## monoclinic HfO2 in P21/c, nitrogen in an interstitial position (N_i), charge +2, spin 1/2, about C1 symmetry, nucleus: Hf with 7 O at 2.02 to 2.24 Å and 1 N at 2.59 Å, 2.59 Å from the atom with the most spin
DD-PBE0 on HSE06 geometries results
remark: the isotropic part lacks core polarization
isotropic component of the ¹⁷⁷Hf hyperfine tensor: 11.8 MHz
axial part (A∥ − A_iso)/2 of the ¹⁷⁷Hf hyperfine tensor: 0.85 MHz